[HISS] V_O–H complex near the a-HfO2/a-InGaZnO4 interface, a-InGaZnO4 side of interface 1, d = 0.8 Å (remark: one site in one model; one charge is only metastable; the glass itself may hold the carrier; the passivant doesn't stay bonded at the defect; includes a wider rearrangement of the stack; the same calculation in HSE06 missed its lab check): E(+3/+1) − EV, with EV of amorphous InGaZnO4 = 4.20 eV
[r2SCAN on HSE06 geometries] 2H-AlN, O_N-O_N, charge -1, spin 1/2, about C1 symmetry, nucleus: Al with 4 N at 1.87 to 1.90 Å, 3.2 Å from the atom with the most spin (remark: this charge is never the stable one; the isotropic part lacks core polarization): ²⁷Al isotropic hyperfine coupling constant = 29.6 MHz, ²⁷Al anisotropic hyperfine constant b (A∥ = a + 2b) = 1.53 MHz
[ωB97M-V/C-PCM//B3LYP-D4] the aqueous cleavage of the Si-O bond of Si(OH)-O at a corner of the cage Si4O6, whose other corners bear H (a cluster model of SiO2) by water (helped by H3PO4), 3 further explicit waters, etchant at 1 mol/L, associative path (remark: this method missed its lab check; the change with temperature is unreliable): log10 of the pseudo-first-order Eyring rate constant per bond in s⁻¹ at 80 °C and 1 mol/L etchant = 0.9, log10 of the pseudo-first-order Eyring rate constant per bond in s⁻¹ at 160 °C and 1 mol/L etchant = 1.2
[rev-vdW-DF2] 2×1-reconstructed (100) face of germanium with one hydrogen atom chemisorbed on every dimer atom, band of the umbrella of CH3 bonded to N (one mode per cell) at the reacting site after the step Ge-H* + Hf(NEtMe)4 → Ge-NEtMe* + HfH(NEtMe)3, in-plane cell area of 1.3 nm² (remark: the product may have lower forms): harmonic normal-mode frequency = 1396 cm⁻¹
[r2SCAN on r2SCAN+rVV10 geometries] α-cristobalite SiO2(101) with 4.9 single silanols per nm², C atom (in C4H13N2O3Si; bonded to 3 H and N; one of 3 alike) of the adsorbed product of the step O-SiH(NMe2)2* + O3 → O-SiH(NMe2)(NMeCH2-OOOH)* (earlier: SiH(NMe2)3 binds at O-H and loses NMe2 as HNMe2), coverage 0.61 per nm² (remark: the product may have lower forms): atoms-in-molecules (AIM) charge on C in the ground state = 0.32 e, Bader charge of C with the core hole (hole charge included) = -0.77 e, screening electrons gained by the adsorbate with the core hole (Bader count, which overstates charge transfer) = 0.07, initial-state C 1s CLS range over like atoms (max − min) = 0.13 eV
[RPBE//rev-vdW-DF2] CH3N(CH3)CH2CH2NCH2(ads) on CoSi2(110) with Co/Si termination (remark: the same calculation in rev-vdW-DF2 missed its lab check on binding energies): ΔG of adsorption at 200 °C and a pressure of 10 Pa, harmonic adsorbate model = 0.63 eV, ΔG of adsorption at 300 °C and a pressure of 10 Pa, harmonic adsorbate model = 0.96 eV, ΔG of adsorption at 400 °C and a pressure of 10 Pa, harmonic adsorbate model = 1.28 eV
[rev-vdW-DF2] reaction CoCp(CO)2* → Co(cyclo[CCHCHCHCH])(CO)2* + H* on Co/Si-terminated CoSi(100) precovered with 6.4 Cl per nm², in-plane cell area 1.56 nm²: stretched C-H bond length in the TS geometry (bond breaking) = 1.58 Å, rigid-slab imaginary frequency at the first-order saddle point, given as a positive number = 594 cm⁻¹, net atomic Bader charges summed over the adsorbate in the transition state = -0.27 e, change in forward activation energy on including zero-point energy = -0.17 eV
[r2SCAN+rVV10//rev-vdW-DF2] reaction ZrCp2Cl2* + Al(N(CH3)2)2* → ZrCp2Cl* + Al(N(CH3)2)2Cl* on Al-terminated D023-ZrAl3(110) (remark: the same calculation in rev-vdW-DF2 missed its lab check): ΔE‡ from the separately adsorbed reactants = 0.60 eV
[ωB97X-D3(BJ)] gas-phase oxidative-addition pathway from Mo(CH2CHCHCH2)2 + CH4 to MoH(CH2CHCHCH2)2(CH3): entropy of activation at 298 K and 1 bar relative to the separated reactants on the triplet path = -136.3 J/(mol K), vibrational zero-point energy of the triplet transition state relative to that of the isolated reactants = -4.7 kJ mol⁻¹
[DD-RSH-CAM] wurtzite InN, Er substituting for In (remark: this method missed its lab check): stable dopant charge state q (the only one) = 0.00 e
[DFT (r2SCAN)] Ni on the Al site at the coincidence interface between RuAl(110) and O-terminated α-quartz SiO2(0001), ground-state solute site, one solute per 1.26 nm² of interface, lattice-matched at 10:6 surface cells with a 0° twist, SiO2 strained by 1.1% and -1% (remark: an idealized interface, with no sites tried inside the SiO2; the partner has distorted; the host has moments that may be an artifact; the interface was relaxed in a higher electronic state): minimum Ni-Al distance from the solute = 2.38 Å, minimum Ni-Ru distance from the solute = 2.50 Å, minimum Ni-O distance from the solute = 3.10 Å, net atomic charge of the Ni solute (Bader) = -0.48 e, Hirshfeld magnetic moment on the Ni solute atom = 0.26 μ_B, atomic volume of the Ni solute (Voronoi) = 13.1 Å^3
[LC-ωPBE-D3(BJ)/SMD//B3LYP-D4] the aqueous cleavage of the Si-N bond of Si(NH2)2(OH)-NH2 (a cluster model of silicon nitride) by H2F3⁻, 3 further explicit waters, etchant at 1 mol/L, an alternative to the lowest path found, associative path (remark: this method missed its lab check; ωB97M-V's Si-N barriers are far below those from measured etch rates): maximum Gibbs energy rise from the reactants or any minimum to a later transition state at 25 °C = 36.7 kJ mol⁻¹
[ωB97M-V/SMD//B3LYP-D4 with no outer waters] [Hf(C2H3O2)2(OH)4]²⁻(aq), distorted pentagonal bipyramidal, singlet, ligand bound by 3 carboxyl O; ligand, in any protonation state: acetate: lowest hafnium–carboxyl oxygen Wiberg bond order = 0.26, maximum Hf–O(carboxyl) Wiberg bond index (WBI) = 0.42, WBI_min(Hf–OH) = 0.68, highest WBI among the Hf–OH bonds = 0.71
[rev-vdW-DF2] bare Mo(110), band of the symmetric Mo-C stretch of C bonded to two C and two Mo (mixed with the symmetric Mo-C stretch of CH bonded to two C and two Mo; skeletal bend at CH bonded to two C and two Mo; one mode per cell) at the reacting site after the step C5H5* → C5H4* + H* (earlier: Cp is adsorbed alone), 1.1 nm² cell (remark: the product may have lower forms): bond length averaged over the stretching bonds = 2.294 Å
[DFT (r2SCAN)] In-Ga-O in the amorphous phase (In:Ga at. ratio 1:5), In atom (neighbours O at 2.07, 2.10, 2.12, 2.20, 2.39 and 2.44 Å; nearest metal Ga at 2.98 Å), quenched, defect-free, sample ID 5 (remark: not checked against measurements; a learned potential made the glass): ΔEB(In 1s, initial state) with respect to the pristine-film In average = 0.07 eV
[DFT (r2SCAN)] wurtzite GaN (P63mc), S on N's site next to a vacancy of Ga, net spin 3 μB at charge +1 and 2 μB at charge 0, in a metastable form at charge 0 (remark: the spin is unsure; other motions may carry the capture; the carrier moves to other atoms on the way, and a lower barrier may exist; such barriers missed their lab check, and real ones can be far lower): Marcus barrier for conduction-band electron capture by the +1 charge state = 1.03 eV
[RPBE-D3(0) on r2SCAN+rVV10 geometries] single F atom on freestanding graphene with a pore formed by removing one C₆ ring and replacing the 6 edge atoms with N, at the top of the permeation barrier: total spin magnetic moment = 0.99 μ_B
[r2SCAN+rVV10] dangling bond on a silicon atom with two Si and one O nearest neighbors, in the vicinity of the Al2O3/Si(001) interface, 0.6 Å into the Si from interface 2, the lower (001) face of Si against Al2O3, total charge 0, reaction: Si• + HF → Si-F + H (remark: one path at one site in one model; the released atom ends up bonded, not free; an end point may not be fully relaxed; more than one step, with one saddle converged; not checked against measurements): energy at the top of the minimum-energy path relative to the unreacted neutral dangling bond and isolated HF = 0.65 eV
[transition-state theory on r2SCAN+rVV10 with PBEsol's prefactor] isolated Ta adatom at the A-type step (square microfacet) of Pd(111) (remark: this method missed its lab check on barriers; the adatom is metastable, as it's lower once it enters or rearranges the surface; the program warned about an electronic state; the slab's magnetism may be an artefact): per-path rate constant for interlayer hopping down the step at 25 °C = 2.2e-19 s⁻¹, per-path rate constant for interlayer hopping down the step at 100 °C = 3.7e-13 s⁻¹, per-path rate constant for interlayer hopping down the step at 250 °C = 4.6e-06 s⁻¹, per-path rate constant for interlayer hopping down the step at 400 °C = 0.039 s⁻¹
[hybrid DFT (HSE06)] hexagonal La2O3 (P-3m1, trigonal), Si_La-Sr_La, lowest-energy structure taken separately for each charge (remark: not checked against measurements): ΔEf (q = 0) at a hydrostatic volume change ΔV/V0 = -1.5% = -29 meV, ΔEf (q = 0) at a hydrostatic volume change ΔV/V0 = +1.5% = 4 meV, change in defect formation energy at -2% biaxial strain in the (001) plane for charge state 0 = -594 meV, change in defect formation energy at +2% biaxial strain in the (001) plane for charge state 0 = 325 meV, strain-induced shift in formation energy for the lowest-energy defect orientation, uniaxial stress along [100], -1% strain, q = 0 = -49 meV, strain-induced shift in formation energy for the lowest-energy defect orientation, uniaxial stress along [100], +1% strain, q = 0 = 24 meV
[LAK on r2SCAN geometries] Ga-Zn-O in the amorphous phase (Ga:Zn at. ratio 5:1), O atom (bonded to 3 Ga; 3.53 Å from the defect) at interstitial H (charge -1; as H on metal; nearest metals Zn at 1.7 Å, Ga at 1.7 Å, Ga at 2.6 Å, Ga at 2.6 Å and Ga at 3.3 Å) (remark: such values missed their lab check; a learned potential made the glass; usually not the lowest form at this charge): ¹⁷O QCC (C_Q) = 4.12 MHz
[DFT (r2SCAN)] In-Ga-O in the amorphous phase (In:Ga at. ratio 1:2), O atom (bonded to 2 In and 1 Ga; 2.61 Å from the defect) at an O vacancy with one H 4.3 Å away (charge +1; as H on metal; the missing O was bonded to 1 In and 2 Ga; the metals nearest to the vacant site are Ga at 1.9 Å, In at 2.0 Å, Ga at 2.3 Å, In at 2.9 Å and Ga at 3.5 Å) (remark: not checked against measurements; a learned potential made the glass; without the cell's charged background, about 0.2 eV higher per unit of positive charge; with the core hole its sign may differ): ΔEB(O 1s, initial state) with respect to the pristine-film O average = -0.12 eV, initial-state contribution to the O 1s binding energy shift, referenced to the same atom with no defect present = 0.03 eV
[hybrid DFT (HSE06)] CaF2 (Fm-3m, cubic), F_i-F_i, lowest-energy structure taken separately for each charge (remark: the spin is unsure; the supercell may bias an open shell's anisotropy; not checked against measurements): Fermi level above EV at which the stable charge state changes between +1 and 0, for a hydrostatic volume change of -1.5% = 1.019 eV, Fermi level above EV at which the stable charge state changes between +1 and 0, for a hydrostatic volume change of +1.5% = 1.079 eV, charge transition level ε(+1/0) relative to the VBM at -2% biaxial strain in the (001) plane, most favorable defect orientation = 0.888 eV, charge transition level ε(+1/0) relative to the VBM at +2% biaxial strain in the (001) plane, most favorable defect orientation = 0.982 eV, thermodynamic transition level (+1/0) relative to the valence band maximum, uniaxial stress along [110] giving -1% strain, energetically preferred orientation = 1.028 eV, thermodynamic transition level (+1/0) relative to the valence band maximum, uniaxial stress along [110] giving +1% strain, energetically preferred orientation = 1.030 eV
[HSE06 (partly with r2SCAN force constants) + T-matrix and Boltzmann transport] ZnInGaO4 (R3m, rhombohedral), Pb_In center, ordered model, q = +1, n_def = 1×10²⁰ cm⁻³, T = 300 K, BTE-RTA without phonon-carrier scattering (remark: the same calculation in r2SCAN missed its lab check on dopants that give free carriers; the defect's scattering is probably a little low; the real, disordered material conducts heat much less well): frequency below which phonons contribute 50% of κL = 1.7 THz, phonon mean free path ℓ at which the normalised accumulated κ is 50% = 180 nm
[ωB97M-V/SMD//B3LYP-D4] first intermediate species in the splitting of the Si–O linkage of Si(OH)2F–OSi(OH)3 (a molecular cluster model of SiO2) by HF attack in water, 6 further explicit waters, etchant at 1 mol/L, associative path; at this point: adduct: WBI(Si–O_leaving) = 0.66, IAO partial charge of the central Si = 1.94 e, q_IAO(leaving O) = -1.03 e
[PBE0-D3(BJ)//ωB97X-D3(BJ)] reactant complex of the gas-phase abstraction Pt(MeCp)(CH3)3 + CF3 → Pt(MeCp)(CH2)(CH3)2 + CHF3, doublet spin state (remark: not checked against measurements): 298 K enthalpy referenced to the isolated reactants = -3.5 kJ mol⁻¹
[DFT (r2SCAN)] an extra B atom in amorphous W2N, mean over cells, without zero-point energy (remark: not checked against measurements; the glass itself settled at a site, which makes this unsure; a most stable site has a host atom moved to another place, and a lower one may have been missed; a cell of the glass isn't fully settled; the settled glass's own saddles weren't calculated, which makes the barrier unsure; for H in metallic glasses such barriers are mostly above the measured ones; a learned potential made the glass): diffusion activation energy = 3.11 eV
[RPBE//rev-vdW-DF2] reaction Al(CH3CH(CH2)CH3)3* → Al(CH3CH(CH2)CH3)2* + CH3CH(CH2)CH3* on Al-terminated RuAl(100) precovered with 1.2 dmbd per nm², 1.61 nm² cell, dmbd: 2,3-dimethylbutadiene (remark: the clean surface was searched harder than the layer; it binds differently on the clean surface): coverage-induced shift of the transition-state energy from its clean-surface value, both relative to the gas phase = 1.98 eV
[ωB97M-V/SMD//B3LYP-D4 with no outer waters] monocation [VO(H2PO4)(H3PO4)(OH)(H2O)2]⁺ in water solution, distorted octahedral, singlet, ligand bound by 2 phosphoryl O, protonated at phosphoryl O ×5; ligand, in any protonation state: phosphate: lowest Wiberg bond order from V to the ligand's phosphoryl O = 0.50, highest Wiberg bond order from V to the ligand's phosphoryl O = 0.55, V–oxo Wiberg bond index = 2.22, V–OH Wiberg bond index = 1.08, lowest V–OH2 Wiberg bond index = 0.10, maximum vanadium–water bond order (Wiberg) = 0.33
[hybrid DFT (HSE06)] ordered Mg0.125Zn0.875Se (F-43m, cubic), K_Mg center, alloy with an ordered atomic arrangement (remark: a charge may not be stable; the host's gap may be too narrow; not checked against measurements): (0/+) level relative to the valence band maximum = 0.58 eV, (0/+) level's depth below the conduction band minimum = 1.92 eV, (-/0) level relative to the valence band maximum = 0.68 eV, (-/0) level's depth below the conduction band minimum = 1.81 eV
[DFT (r2SCAN)] Nb2N (P-31m, trigonal), Ir impurity, rich limits from the elemental reference phases or the onset of spontaneous vacancy formation, neglecting secondary compound phases (remark: not checked against measurements; a lower, disordered structure isn't counted; this route is in doubt): equilibrium interstitial diffusion activation energy Q in the Nb-rich limit, measured from its lowest-energy site = 3.86 eV, equilibrium interstitial diffusion activation energy Q in the N-rich limit, measured from its lowest-energy site = 5.44 eV
[BEEF-vdW on rev-vdW-DF2 geometries] bare tetragonal SrTiO3(001), SrO-ended, ordered monolayer of the alcohol C8H18O (R-OH → RO* + H*, R = octyl, H* on a surface anion) (remark: this kind of calculation missed its lab check): surface coverage giving the lowest energy per molecule, out of 3.3 and 4.95 = 3.30 molecules/nm²